Simulation summary

Calculations on an In atom (bonded to 6 O; 3.85 Å from the defect) at interstitial H (charge +1; as a hydroxyl; nearest metals Ga at 2.3 Å, In at 2.4 Å, Ga at 2.6 Å, In at 3.0 Å and In at 3.4 Å) in non-crystalline In-Ga oxide of metal composition In:Ga = 2:1 with LAK on r2SCAN geometries (remark: such values missed their lab check, which had only other elements; a learned potential made the glass) yield an indium-115 quadrupolar coupling C_Q of -156 MHz.
With r2SCAN ΔSCF on r2SCAN+rVV10 geometries, we obtain for a C atom (bonded to O and Ru) of intact adsorbed tricarbonyl(1,3-cyclohexadiene)ruthenium on bare Cu(111) surface (areal coverage of 1.14 per square nanometer) (remark: not checked against measurements; partly dissociated, with a bond stretched by over 18%; at best metastable, as a reacted form is lower) a core-level C 1s binding-energy shift (relative to C bonded to O and Ru in gaseous Ru(chd)(CO)3, after adding the adsorbate-free surface's work function) of -1.79 eV and an initial-state part of the C 1s shift (relative to C bonded to O and Ru in gaseous Ru(chd)(CO)3, after adding the adsorbate-free surface's work function) of 0.63 eV.
Calculations on interstitial H in amorphous In-Ga-Zn oxide (In:Ga:Zn = 2:1:1) with HSE06 (relaxed in HSE06) + transition-state theory with r2SCAN prefactors (remark: a learned potential made the glass; the activation energy is too high, to judge by measurements) yield a SD over samples of the activation energy for defect diffusion (charge +1, 100–400 °C) of 0.19 eV.
With r2SCAN on r2SCAN+rVV10 geometries, we obtain for a C atom (bonded to 3 H and C) of intact adsorbed BuSH on bare Co(0001) (coverage 1.19 per nm²) (remark: at best metastable, as a reacted form is lower) a ground-state QTAIM charge of C of 0.01 e.
Calculations on two-step molybdenum thermal ALD on a Mo(111) substrate with a MoO$_2$(acac)2–NH$_3$ pulse sequence (doses: 10 Pa for 2 s then 100 Pa for 10 s, with 5 s purges, acac: acetylacetonate) with a mean-field microkinetic model on RPBE//rev-vdW-DF2 (worse than guessing on published processes) (remark: this model missed its lab check; the precursor already loosens a ligand as it lands; the model has no sink for the precursor's carbon, so any that stays limits growth; saturation is unsure, as dense layers rebuild the surface; no growth of Mo, with solid Mo2C favoured; that may be false, as this functional puts deposition too far uphill) yield a net GPC (Mo, 200 °C) of 0.00 atoms/nm² and a net GPC (Mo, 400 °C) of 0.00 atoms/nm².
With DFT-r2SCAN, we obtain for amorphous oxide of tin and zinc, metal atomic ratio 2:1 (remark: a learned potential made the glass; this method missed its lab check) a density of 6.33 g/cm³.
With DFT-HSE06, we obtain for free-standing puckered GeSe ML with F at one Se site (remark: the defect holds the carrier little better than the perfect sheet does; the same atoms are lower as another defect; an unsure charge correction; such values missed their lab check) a charge-state transition level (-/2-) referenced to the VBM of 2.14 eV, a charge-state transition level (-/2-) under the CBM of -0.23 eV and a position of the -1/-2 defect transition level relative to E$_{vac}$ of -2.98 eV.
Calculations on CoH(PF$_3$)$_4$ on the mixed cobalt/silicon-terminated CoSi$_2$ (110) surface with rev-vdW-DF2 (remark: this method missed its lab check on binding energies) yield a harmonic Gibbs free energy of adsorption at 10 Pa and 200 °C of 0.83 eV, a harmonic Gibbs free energy of adsorption at 10 Pa and 300 °C of 1.11 eV and a harmonic Gibbs free energy of adsorption at 10 Pa and 400 °C of 1.38 eV.
With ωB97M-V//ωB97X-D3(BJ), we obtain for gaseous Co(acac)(C2H4)⁻ (doublet, anion of: (acetylacetonato)(ethylene)cobalt) a change in electronic energy from doublet to quartet of 0.33 eV.
Calculations on a free-standing (101) slab, 1.19 nm thick, of molybdenum disilicide (MoSi$_2$) (I4/mmm) (conduction along [1$\bar{1}$$\bar{1}$] at 300 K, slab of 12 atomic layers cleaved to leave Si 0.99 Å above the underlying Mo plane on each face, ordered array of 7.4 Cl adatoms per nm² on the upper face) with RPBE on rescaled r2SCAN geometries (remark: not checked against measurements; the adsorbed atoms are so close that they probably repel and overlap) yield a Sharvin conductance per unit width with E$_F$ shifted by -0.2 eV of 3.48 G₀/nm, a Sharvin conductance per unit width with E$_F$ shifted by -0.1 eV of 3.55 G₀/nm, a Sharvin conductance per unit width with E$_F$ shifted by +0.1 eV of 3.00 G₀/nm and a Sharvin conductance per unit width with E$_F$ shifted by +0.2 eV of 2.57 G₀/nm.
With binary-encounter-Bethe (BEB) theory on G0W0 levels//ωB97X-D3(BJ), we obtain for gaseous Ni(PF3)4 (name: tetrakis(trifluorophosphine)nickel) (remark: not checked against measurements) a total electron ionization cross section at 10 eV of 0.0854 Å², a total electron ionization cross section at 12 eV of 0.502 Å², a total electron ionization cross section at 15 eV of 1.30 Å², a total electron ionization cross section at 20 eV of 4.14 Å², a total electron ionization cross section at 30 eV of 12.0 Å² and a total electron ionization cross section at 50 eV of 20.9 Å².
With optB88-vdW//rev-vdW-DF2, we obtain for the reaction 1/2 [ScI3]2(g) + 5/2 SiH3CH3(g) → ScSi(s) + 3/2 SiI2(g) + 5/2 H2(g) + 5/2 CH4(g) (remark: this method missed its lab check, putting depositions too far uphill) an electronic reaction energy ΔE$_r$ of 2.55 eV, a thermodynamic driving force as ΔG of reaction at 200 °C, each gas at 1 bar of 0.57 eV, a thermodynamic driving force as ΔG of reaction at 300 °C, each gas at 1 bar of 0.17 eV and a thermodynamic driving force as ΔG of reaction at 400 °C, each gas at 1 bar of -0.23 eV.
With r2SCAN+rVV10//rev-vdW-DF2, we obtain for (CH$_3$)$_3$CNH$_2$ on Ru(0001) with 1.3 DMBD nm⁻² preadsorbed (1.59 nm² cell, dmbd: 2,3-dimethylbutadiene) (remark: the same calculation in rev-vdW-DF2 missed its lab check on clean surfaces) a chemisorption or physisorption energy (negative if bound) of -1.39 eV.
With DFT-r2SCAN, we obtain for Sb migration by the interstitial mechanism in NbC (Fm-3m) (remark: not checked against measurements) an E$_{int}$ − E$_{min}$, with E$_{int}$ for the true interstitial and E$_{min}$ for the lowest-energy form, on a host site of 2.90 eV.
With DFT-r2SCAN, we obtain for beryllium oxide (BeO) (P6$_3$mc) (WZ, [2$\bar{1}$$\bar{1}$0] tension, other σ$_{ij}$ = 0) a lateral strain ε$_{lat}$ normal to the plane containing the load axis and [0001] at 1% longitudinal tensile strain of -0.2 %, a lateral strain ε$_{lat}$ normal to the plane containing the load axis and [0001] at 2.5% longitudinal tensile strain of -0.6 %, a lateral strain ε$_{lat}$ normal to the plane containing the load axis and [0001] at 5% longitudinal tensile strain of -1.3 %, a lateral strain ε$_{lat}$ normal to the plane containing the load axis and [0001] at 7.5% longitudinal tensile strain of -1.9 %, a lateral strain ε$_{lat}$ normal to the plane containing the load axis and [0001] at 10% longitudinal tensile strain of -2.6 % and a lateral strain ε$_{lat}$ normal to the plane containing the load axis and [0001] at 12.5% longitudinal tensile strain of -3.3 %.
Calculations on the etch step (*N)2(*NH)Si(OH) + HF(g) + H2O(g) → (*N)2(*NH)SiF + H2O(g) + H2O(g) (HF replacing OH, with H2O as the proton's relay) on β-Si$_3$N$_4$(0001) surface with 6.0 OH groups and 6.0 NH groups per nm² (cell area 1.50 nm²) with r2SCAN+rVV10 (remark: one edge is a state of the slab's back; the surface is metastable, as it has a lower form) yield a calculated thin-slab energy gap before the reaction step, taking surface states into account of 4.63 eV and a calculated thin-slab E$_{gap}$ incl. surface states after reaction and desorption of any volatile product of 4.63 eV.
With r2SCAN+rVV10, we obtain for 3-atom Nb cluster on a free-standing MoS$_2$ monolayer with 1/16 of the top-layer S atoms removed (lowest-lying isomer found, unreacted with the support) (remark: this method missed its lab check; rests on an intact structure that is metastable against reacting with the surface; the flat form isn't level) a formation energy per metal atom (reference: bulk metal) of 2.00 eV and an E$_b$ = (E$_{slab}$ + n E$_{atom}$ − E$_{cluster}$/slab)/n of 4.76 eV.
Calculations on AlSb:Be (F-43m, N_Be = 2.7×10²⁰ cm⁻³, 1.56% of Al sites) (non-SOC calculation, ordered array of charge-neutral dopants, undoped r2SCAN+rVV10 cell parameters) with LAK on r2SCAN geometries (remark: not checked against measurements) yield a number of free holes contributed by each dopant atom of 1.
With DFT-HSE06, we obtain for interstitial O near the interface of amorphous Al2O3 on amorphous InGa3Zn2O8 (6.9 Å into the amorphous InGa3Zn2O8 from interface 2, bonded to 2 O at charge +2, bonded to 1 Ga + 2 In at charge -2) (remark: one site in one model; includes a wider rearrangement of the stack; the defect moves or rebonds away from this site; its depth differs with its charge; this method missed its lab check; includes rebonding) a total mass-weighted displacement, 0/-2 of 20.2 amu^½ Å.
With HSE06 on r2SCAN+rVV10 geometries, we obtain for rock salt AlN with Be on 12.5% of the cation sites and Zr on 12.5% of the cation sites (stress-free, one quasi-random Al36Be6Zr6N48 cell) (remark: this method missed its lab check) a calculated electronic band gap (counting any defect levels) of 3.04 eV.
With DFT-PBEsol, we obtain for Ti diffusion along the coincidence interface of Mo(001) with TiN(001) (8:9 lattice match, 45° rotation, strains of -0.7% and -0.7% in TiN) (remark: the same calculation in r2SCAN missed its lab check; an idealized interface) an energy of substitutional Ti relative to the lowest-energy Ti configuration there of 0.00 eV, an energy of the Ti–vacancy pair on the Mo lattice sites above the Ti ground-state configuration there of 0.61 eV and an energy difference between the Ti interstitial or interstitialcy and the most stable state of Ti there of 1.79 eV.
With r2SCAN-D4//ωB97X-D3(BJ), we obtain for the gas-phase dissociation Ti(SiMe3)(OMe)3 → Ti(SiMe3)(OMe)2 + OCH3 (remark: not checked against measurements) a bond dissociation energy (BDE) at 0 K of 4.53 eV.
Calculations on a Ga atom (bonded to 5 O; 2.92 Å from the defect) at an O vacancy holding one H (charge -1; as H on metal; the missing O was bonded to 2 In, 1 Ga and 1 Zn; nearest metals In at 1.7 Å, Zn at 2.2 Å, Ga at 2.3 Å, In at 3.1 Å and Ga at 3.4 Å) in amorphous indium gallium zinc oxide with an atomic ratio of In:Ga:Zn = 2:3:1 with LAK on r2SCAN geometries (remark: such values missed their lab check; a learned potential made the glass; it may ionize in a larger cell; metals trap two of the electrons, and in HSE06 such forms are almost never as stable as charge +1) yield a gallium-71 quadrupolar coupling C_Q of 11.9 MHz.
Calculations on gaseous YCl3(thf) (name: trichloro(tetrahydrofuran)yttrium) with binary-encounter-Bethe (BEB) theory on Hartree-Fock orbitals with an ωB97M-V threshold (remark: not checked against measurements) yield a total electron ionization cross section at 100 eV of 22.9 Å², a total electron ionization cross section at 200 eV of 18.2 Å², a total electron ionization cross section at 500 eV of 10.7 Å² and a total electron ionization cross section at 1000 eV of 6.46 Å².